First-principles data

Calculations on BiCu2Y5 (I4/mcm) with r2SCAN yield a shear modulus G of 22 GPa and a modulus of elasticity in tension of 58 GPa. With r²SCAN+rVV10, we obtain for Y5GeTe5 (C2/m) a D_calc of 5.67 g/cc, an energy above the lowest-energy combination of other phases of -4 meV atom⁻¹, an atomization energy per atom of 5.07 eV atom⁻¹ and a N(EF) of 0.22 per eV per atom. With isotropic Eliashberg theory in PBEsol, we obtain for PrSi (Pnma) an isotropic Migdal–Eliashberg critical temperature of 0.3 K. Calculations on the Sn4TiHf3O12(100) surface (Pm) with r2SCAN (remark: may be polar) yield an E_surf of 0.8 J/m2. With r2SCAN, we obtain for cubic antiperovskite BiCa3N an ε∞ (r2SCAN) of 9.68. With r²SCAN+rVV10, we obtain for the Rh4Sc5Si6(011) surface (Immm) an E_surf of 1.7 J/m2. Calculations on the (001) surface of Ag2MgSiTe4 (I-42m) with r²SCAN+rVV10 (remark: may be polar) yield an E_surf of 0.9 J/m2. With r²SCAN+rVV10, we obtain for the Sr3Se2S(33-1) surface (Cc) an E_surf of 0.5 J/m2.